Computed values

non-crystalline InGaZnO4, O atom (bonded to 2 Ga and 2 Zn; 3.98 Å from the defect) at an O vacancy (charge 0; the missing O was bonded to 2 In, 1 Ga and 1 Zn; nearest metals In at 1.9 Å, Zn at 2.0 Å, Ga at 2.0 Å, In at 2.1 Å and Zn at 3.3 Å) | r²SCAN (remark: such values missed their lab check; a learned potential made the glass; the sign means little, as η is near 1) | ¹⁷O quadrupole coupling C_Q (eQV_zz/h): -2.81 MHz | quadrupolar asymmetry parameter η_Q: 0.99